Mg2Cd2ZnS3Se2 (Cm)
functional: r2SCAN meta-GGA
harmonic mean of the directional hole effective masses: 0.795 m₀
mixing energy relative to Cd4ZnS3Se2 and Mg4ZnS3Se2 in the Cm structure: 2.450 meV atom⁻¹

K3Na2I5 (Immm, #71)
functional: DFT (PBEsol)
harmonic mean of the directional hole effective masses: 1.161 m₀
G_Hill: 6.90 GPa
Hill-averaged Young's modulus: 17.73 GPa
ν_VRH: 0.285
aggregate compressional wave velocity VP: 2.597 km s⁻¹

wurtz-stannite Ag2CdSnS4
functional: r2SCAN meta-GGA
harmonic mean of the directional hole effective masses: 0.400 m₀

titanium(II) chloride (TiCl2) (R3m, #160), two-dimensional crystal, 3-layer slab
functional: r²SCAN+rVV10
harmonic mean of the directional hole effective masses: 0.599 m₀

mercury(II) sulfide (HgS) (Pnma, #62)
functional: rev-vdW-DF2
harmonic mean of the directional hole effective masses: 0.751 m₀
G_Hill: 10.72 GPa
Hill-averaged Young's modulus: 27.82 GPa
ν_VRH: 0.297

LiBa2CuP2 (P-6m2, #187)
functional: DFT (PBEsol)
remark: doubtful: the gap is so narrow that the bands may be inverted
harmonic mean of the directional hole effective masses: 0.197 m₀

Ca3SeC3 (P-6m2)
functional: DFT (PBEsol)
harmonic mean of the directional hole effective masses: 0.590 m₀
G_Hill: 30.98 GPa
Hill-averaged Young's modulus: 79.93 GPa
elastic modulus C11: 113.7 GPa
elastic modulus C12: 64.16 GPa

ZrPtSSe3 (Cm, #8), two-dimensional crystal, number of layers: 1
functional: rVV10
remark: doubtful
harmonic mean of the directional hole effective masses: 0.369 m₀

HfZrMo4O16 (C2, #5)
functional: r2SCAN meta-GGA
remark: doubtful
harmonic mean of the directional hole effective masses: 2.100 m₀

MgCdHgZnS4 (I-4, #82)
functional: HSEsol
harmonic mean of the directional hole effective masses: 0.408 m₀

Ba2Sr2SeTe3 (Cmmm, #65)
functional: r2SCAN meta-GGA
harmonic mean of the directional hole effective masses: 0.479 m₀
G_Hill: 21.04 GPa
Hill-averaged Young's modulus: 52.44 GPa
mixing energy relative to Ba4SeTe3 and Sr4SeTe3 in the Cmmm structure: 16.08 meV atom⁻¹
ν_VRH: 0.246
aggregate compressional wave velocity VP: 3.599 km s⁻¹

YSc2H3I6 (Cm, #8)
functional: mBEEF
harmonic mean of the directional hole effective masses: 1.403 m₀

LaScVAsO8 (I-4m2, #119)
functional: DFT-LDA
remark: doubtful
harmonic mean of the directional hole effective masses: 1.780 m₀

Cs8AgAu3Bi4 (C2/m, #12)
functional: DFT (PBEsol)
harmonic mean of the directional hole effective masses: 1.242 m₀
mixing energy relative to Cs2AuBi and Cs2AgBi in the Cmcm structure: 0.644 meV atom⁻¹

Cd4HgS4Se (Imm2, #44)
functional: DFT (PBEsol)
harmonic mean of the directional hole effective masses: 0.188 m₀
G_Hill: 16.70 GPa
Hill-averaged Young's modulus: 45.80 GPa
ν_VRH: 0.371
aggregate compressional wave velocity VP: 3.819 km s⁻¹

Al3GaP2Sb2 (Pm, #6)
functional: r2SCAN meta-GGA
harmonic mean of the directional hole effective masses: 0.253 m₀
G_Hill: 39.59 GPa
Hill-averaged Young's modulus: 99.44 GPa
mixing energy relative to Ga2PSb and Al2PSb in the Pmn21 structure: 17.86 meV atom⁻¹
ν_VRH: 0.256
empirically estimated Vickers hardness: 5.978 GPa

La3Li3Sb4 (I-43d, #220)
functional: r2SCAN meta-GGA
harmonic mean of the directional hole effective masses: 0.420 m₀

MgZnGa2Al2O8 (Imm2, #44)
functional: BLYP
remark: doubtful
harmonic mean of the directional hole effective masses: 2.080 m₀

PbAt2 (P63mc, #186), two-dimensional crystal, 4-layer slab
functional: SCAN
harmonic mean of the directional hole effective masses: 4.946 m₀

Sr4Zn2Sb3P (Cm, #8)
functional: AM05
harmonic mean of the directional hole effective masses: 0.280 m₀

Mg2TeS (Cm, #8)
functional: DFT (PBEsol)
remark: doubtful
harmonic mean of the directional hole effective masses: 0.669 m₀

RbTlIn2Cl4 (P2/m, #10)
functional: r2SCAN meta-GGA
remark: doubtful
harmonic mean of the directional hole effective masses: 0.451 m₀

2H-tungsten(IV) telluride, two-dimensional crystal, 4-layer slab
functional: rev-vdW-DF2
remark: doubtful
harmonic mean of the directional hole effective masses: 0.419 m₀

CaAlSiN3 (P21)
functional: r2SCAN meta-GGA
harmonic mean of the directional hole effective masses: 1.713 m₀

CrClBr2 (C2/m, #12)
functional: rev-vdW-DF2
harmonic mean of the directional hole effective masses: 3.348 m₀
largest atomic spin magnetic moment: 2.883 μB

Ag2CdSiS2Te2 (Fmm2)
functional: r2SCAN meta-GGA
harmonic mean of the directional hole effective masses: 0.502 m₀

zirconium(IV) oxide (ZrO2) (Pbcn, #60)
functional: HSE06 hybrid DFT
harmonic mean of the directional hole effective masses: 2.140 m₀
G_Hill: 72.81 GPa
Hill-averaged Young's modulus: 190.7 GPa
ν_VRH: 0.310
aggregate compressional wave velocity VP: 6.925 km s⁻¹
transverse sound velocity vt of the polycrystalline aggregate: 3.636 km s⁻¹
expt.: ZrO2 (monoclinic, P21/c): shear modulus = 96 GPa (polycrystal, 298 K); ZrO2 (phase not stated): Young's modulus = 200 GPa (ceramic, in tension), Poisson's ratio = 0.31 (engineering ceramic), longitudinal speed of sound = 7020 m/s (ceramic, sample density 5.70 g/cm3), transverse speed of sound = 3660 m/s, or 3.66 km/s (ceramic, sample density 5.70 g/cm3)

Cd2MgZnO4 (P1, #1)
functional: mBJ
harmonic mean of the directional hole effective masses: 1.316 m₀

BiTe2 (C2/m, #12), two-dimensional crystal, number of layers: 1
functional: r²SCAN+rVV10
harmonic mean of the directional hole effective masses: 0.193 m₀

Cd3ZnSTe3 (R3m, #160)
functional: DFT-LDA
remark: doubtful: the gap is so narrow that the bands may be inverted
harmonic mean of the directional hole effective masses: 0.094 m₀

ThTlAuS3 (Cmcm, #63)
functional: r2SCAN meta-GGA
harmonic mean of the directional hole effective masses: 0.795 m₀
median photon energy of the optical transitions: 4.987 eV

GaAlNSb (Cc, #9)
functional: DFT (PBEsol)
remark: doubtful
harmonic mean of the directional hole effective masses: 1.476 m₀